DFT results

a free-standing (100) film of 4 cation layers cut from polar orthorhombic (Pca21) Hf0.5Zr0.5O2, polar axis c, Hf and Zr in alternate planes, with 2 × (O replaced by 2 F) on each face per 26 Å² cell by one-shot HSE06 on r2SCAN+rVV10 orbitals and geometries (remark: not checked against measurements; the k-mesh can miss a band edge) → ionization potential of the positively poled surface 10.36 eV, E_vac − E_VBM at the negative polar surface 10.39 eV, EA (positive polar face) 4.43 eV, EA (negative polar face) 4.46 eV, theoretical energy band gap (counting any surface states) 5.93 eV
a free-standing (001) film of 2 cation layers cut from monoclinic (P21/c) HfO2, with 2 H2O taken up on each face per 26 Å² cell by one-shot HSE06 on r2SCAN+rVV10 orbitals and geometries (remark: this method missed its lab check; sensitive to the arrangement of H; the k-mesh can miss a band edge) → bulk-referenced ionization potential (average of the two surfaces) 7.03 eV
free-standing ZrO2 slab (parent phase: polar orthorhombic Pca21, orientation: (101), cation layers: 6), P along c, 1 F⁻ adsorbed on the P+ surface and 1 F substituting for O on the P− surface per 37 Å² by r2SCAN+rVV10 (remark: the same calculation in HSE06 missed its lab check; the k-mesh can miss a band edge) → bulk-referenced IP on the positive side of the polarization 6.94 eV, bulk-referenced ionization potential of the negatively polarized surface 7.72 eV